Calculated properties

gaseous MoF5(NiPr2)⁻, doublet, anion of: (diisopropylamido)pentafluoromolybdenum by ωB97X-D3(BJ) -> largest F-Mo-N angle 176 degrees